Computed values

[RPBE+D4] C migration in bulk Mo (remark: the same calculation in r2SCAN missed its lab check): interstitial C migration barrier = 1.30 eV
[DD-RSH-CAM + a hydrogenic model with r2SCAN's band mass] wurtzite cadmium selenide, Ag(i) (remark: a lower state may be missing; spin-orbit coupling matters here, and is left out; less sure for a partly filled d or f shell; this method missed its lab check): E(+/0) - E_VBM = 2.09 eV, E_CBM - E(+/0) = 0.02 eV
[scalar-relativistic MP2] isolated neutral Re–Ir atom pair, lowest state identified, atoms colliding head-on, vs. initial relative kinetic energy (remark: not checked against measurements; lacks spin-orbit coupling, which matters here; far from CCSD(T), as second order isn't enough): distance of closest approach at 1 eV = 1.718 Å, distance of closest approach at 3 eV = 1.678 Å, distance of closest approach at 10 eV = 1.583 Å
[HSE06 ΔSCF on r2SCAN geometries] amorphous oxide with a metal composition of In:Ga:Zn = 2:3:1, In atom (with a share of the trapped electrons; neighbours O at 2.06, 2.14 and 2.15 Å; nearest metal In at 2.84 Å; 1.44 Å from the defect) at an O vacancy (charge 0; the missing O was bonded to 3 In; nearest metals In at 1.4 Å, In at 2.1 Å, In at 2.2 Å, Ga at 3.1 Å and Zn at 3.3 Å) (remark: not checked against measurements; a learned potential made the glass): In 3d BE shift vs. mean In BE of the defect-free film = -0.57 eV
[DFT-r2SCAN] cubic nickel disilicide [Fm-3m], In diffusion via vacancies, at a Si lattice site with a paired Si vacancy, rich limits bounded by the pure elements or by spontaneously forming vacancies, no competing compounds included (remark: this method missed its lab check; an upper bound; diffusion in real samples may be far faster): diffusion activation energy at the equilibrium vacancy concentration under Ni-rich conditions = 1.20 eV, diffusion activation energy at the equilibrium vacancy concentration under Si-rich conditions = 1.36 eV
[PBEsol ΔSCF on r2SCAN+rVV10 geometries] fluorinated wurtzite ZnO(0001), with 5.6 bridging F per nm², surface F atom (bonded to Si of the adsorbate; 0.7 Å above the adsorbate-free surface's top heavy atom) beside reacted SiMe3Cl (split into C3H9FSi (with F from the slab, with no bond to the surface) and Cl (on Zn)), adsorbed at an areal density of 0.92/nm² (remark: its lab check passed, but had no case like this; the slab has an unscreened polarization field; the slab's own field lowers the top's lines by roughly 0.2 eV against the substrate's; other products may be lower): binding energy Eb of the fluorine 1s level with respect to the vacuum level of the surface without adsorbates (calibrated to one measured line) = 691.88 eV
[r2SCAN+rVV10] periodic (111) heterostructure of alternating B1-phase MgO and BeO layers, alternating slabs of 4 and 2 cation planes, no applied stress, P21/m, pseudocubic basis (a ≤ b ≤ c) (remark: this method missed its lab check): soft phonon frequency for polarization along a = 449 1/cm, soft-mode frequency along the b axis = 449 1/cm, soft-mode frequency along the c axis = 341 1/cm, relative weight of the soft mode in the phonon part of the permittivity (E ∥ a) = 0.19, ratio of the soft-mode dielectric strength to the ionic permittivity along b = 0.19, soft-mode fraction of the ionic dielectric constant along c = 0.38
[DFT-r2SCAN] amorphous oxide with a metal composition of In:Ga:Zn = 3:2:1, O atom (bonded to 1 In and 1 Ga; to 2 In and 1 Ga without the defect; 1.60 Å from the defect) at interstitial H (charge -1; as a hydroxyl; nearest metals Ga at 2.3 Å, Ga at 2.5 Å, In at 2.6 Å, In at 3.1 Å and In at 3.2 Å) (remark: such values missed their lab check; a learned potential made the glass; metals trap two of the electrons, and in HSE06 such forms are almost never as stable as charge +1; includes a lasting rearrangement of the glass): ¹⁷O NMR quadrupolar coupling parameter C_Q = 4.42 MHz, asymmetry parameter η of the electric field gradient tensor = 0.56
[r2SCAN-D4//ωB97X-D3(BJ)] gas-phase ligand exchange PtH2(MeCp)(CH3) + BH3 → PtH3(MeCp) + BH2CH3 (remark: not checked against measurements): enthalpy of activation at 298 K (singlet pathway, from separated reactants) = 41.0 kJ mol⁻¹
[DFT-HSE06] monoclinic HfO2 [P21/c], Nb on Hf's site next to a vacancy of O, charge -1, spin 1, on the O site with 4 Hf at a mean 2.20 Å, about C1 symmetry, nucleus: O with 2 Hf at 2.00 to 2.07 Å and 1 Nb at 2.14 Å, 2.14 Å from the atom with the most spin: isotropic ¹⁷O hyperfine constant A_iso = 2.36 MHz, anisotropic ¹⁷O hyperfine coupling constant b (A∥ = a + 2b) = -1.92 MHz, nuclear quadrupole coupling constant of ¹⁷O = -1.36 MHz, ηQ = 0.66, Voronoi spin population of the atom = 0.075 electrons, integrated s spin density inside the atomic PAW sphere = -0.001 electrons
[r2SCAN on HSE06 geometries] monoclinic ZrO2 [P21/c], C on O's site next to Hf on Zr's site, charge +1, spin 1/2, on the O site with 3 Zr at a mean 2.09 Å, about C1 symmetry, nucleus: O with 3 Zr at 2.05 to 2.15 Å, 2.75 Å from the atom with the most spin (remark: the sign means little, as η is near 1): nuclear quadrupole coupling constant of ¹⁷O = 0.35 MHz
[DFT-r2SCAN] amorphous oxide with a metal composition of In:Ga:Zn = 5:1:6, Ga atom (bonded to 4 O; 3.65 Å from the defect) at interstitial H (charge -1; as H on metal; nearest metals Zn at 1.6 Å, Zn at 1.7 Å, In at 3.1 Å, In at 3.4 Å and Zn at 3.4 Å) (remark: such values missed their lab check; a learned potential made the glass; usually not the lowest form at this charge; includes a lasting rearrangement of the glass): NQCC C_Q for Ga-71 = -9.3 MHz, asymmetry parameter η of the electric field gradient tensor = 0.55
[DFT-r2SCAN] an extra He atom in amorphous Ta2N, mean over cells, without zero-point energy (remark: not checked against measurements; a cell of the glass isn't fully settled; a most stable site has a host atom moved to another place, and a lower one may have been missed; a learned potential made the glass): E_sol per atom at the most stable site, He gas reference = 1.23 eV
[DFT-HSE06] gallium nitride, Ca(Ga)-Mn(Ga) associate, charge +1, spin 1, about Cs symmetry, nucleus: Ca with 4 N at 2.21 to 2.29 Å, part of the defect, 3.18 Å from the atom with the most spin: CQ(⁴³Ca) = -2.14 MHz, ηQ = 0.03, Voronoi spin population of the atom = 0.004 electrons, integrated s spin density inside the atomic PAW sphere = 0.002 electrons, atomic d spin population ρd (PAW sphere) = 0.002 electrons
[HISS] N vacancy near the Si2N2O-on-Si(001) interface after O addition to the defect, distance from interface 1 into the Si: 0.2 Å (remark: one site in one model; one charge is only metastable; includes a wider rearrangement of the stack; the same calculation in HSE06 missed its lab check): thermodynamic transition level ε(0/-1) relative to the Si valence band maximum = 1.52 eV
[PBEsol ΔSCF on r2SCAN+rVV10 geometries] Si0.5Ge0.5(100)-(2×1), with one Cl on each dimer atom, O atom (in O3Ru; bonded to Ru, and to 2 Si of the surface) of reacted RuO4 (split into O2Ru (on Ge and Si), O (on Ge and Si) and O (on Si)), coverage 0.82 per nm² (remark: its lab check passed, but had no case like this; one random arrangement of the alloy; other products may be lower): binding energy Eb of the oxygen 1s level with respect to the vacuum level of the surface without adsorbates (calibrated to one measured line) = 537.91 eV
[rev-vdW-DF2] the reaction (CH3)3CNH2* → CH3C(CH2)(CH3)NH2* + H* on Rh(111) precovered with 3.0 CH2CHCH2 per nm², 1.01 nm² cell (remark: this method missed its lab check on clean surfaces' barriers): coverage-induced shift of the transition-state energy from its clean-surface value, both relative to the gas phase = 0.93 eV
[PBEsol on r2SCAN+rVV10 geometries] VN(001)/P4mm-PbTiO3(001)/VN(001) capacitor under short-circuit boundary conditions, 16 cation planes thick, ending in TiO2 below and PbO above, rock-salt VN strained to fit the film, abrupt single-domain model, at the top electrode (remark: the same calculation in r2SCAN+rVV10 missed its lab check; the electrode is strained by up to 5.3%; sensitive to spin; carriers spilled into the film in r2SCAN+rVV10, so barriers and fields reflect a pinned band edge, not the interface; electrons in the film probably pin an interface's barrier; sensitive to the k-mesh; includes any change in the interface's bonding): change in electron Schottky barrier height on polarization reversal (P away from minus toward the electrode) = -0.05 eV
[r2SCAN+rVV10] Cl-covered Ge(001)-2×1, neutral Te atom on Ge's site, surface supercell of 1.28 nm² (remark: this method missed its lab check): segregation energy to the first (top) atomic layer from the 9th (negative = energetically favored) = -1.76 eV, E_seg, 9th → 2nd layer (negative if favorable) = -1.25 eV, segregation energy from the ninth to the third atomic layer (between the dimer rows), negative if favourable = -0.27 eV, segregation energy from the ninth to the fourth atomic layer (between the dimer rows), negative if favourable = -0.25 eV, segregation energy from layer 9 to layer 4 (beneath a dimer row), negative if favorable = 0.01 eV, energy of the atom in the sixth layer relative to the ninth layer = -0.04 eV
[r2SCAN+rVV10] freestanding WS2 monolayer with adsorbed HCOOH, non-dissociative adsorption, θ = 0.72 nm⁻² (remark: not checked against measurements): adsorption energy (negative if bound) = -0.24 eV
[LC-ωPBE-D3(BJ)/SMD//B3LYP-D4] aqueous oxidation of the Si-H bond of Si(OSiH3)2(SiH3)-H (a cluster model of silicon's native oxide) by H2SO5, multi-step oxidation pathway, 3 extra explicit waters, 1 mol L⁻¹ pre-associated etchant (remark: this method missed its lab check; the change with temperature is unreliable): log10 of the Eyring rate constant per bond (s⁻¹) at 80 °C and 1 M preassociated etchant = -7.9, log10 of the Eyring rate constant per bond (s⁻¹) at 130 °C and 1 M preassociated etchant = -6.7
[r2SCAN+rVV10] vacuum-separated HfO2 (-111) slab containing 6 cation layers and constructed from the monoclinic structure (space group P21/c), Be-doped in the first subsurface cation layer, 1 Be on Hf sites and 1 oxygen vacancy per 44 Å², unpassivated (remark: not checked against measurements; includes a move of the O vacancy to the surface): ΔE_vac(doped) − ΔE_vac(undoped) with ΔE_vac taken as dopant-side face minus far face = -0.33 eV
[r2SCAN-D4/SMD//B3LYP-D4] the aqueous cleavage of the Si-O bond of SiF3-OSiF3 (a cluster model of SiO2) by HF2⁻, 3 further explicit waters, etchant at 1 mol/L, associative path (remark: this method missed its lab check; the change with temperature is unreliable; rough, as its top isn't a saddle): base-10 logarithm of the per-bond Eyring rate in s⁻¹ at 80 °C and an etchant concentration of 1 mol L⁻¹ = 8.8
[HSE06 on r2SCAN geometries] amorphous In-Ga mixed oxide with a molar In-to-Ga ratio of 1:1, In atom (bonded to 5 O at 2.06 to 2.20 Å), pristine structure from quench run 8 (remark: such values missed their lab check, which had only other elements; a learned potential made the glass; the sign means little, as η is near 1): QCC C_Q for In-115 = -160 MHz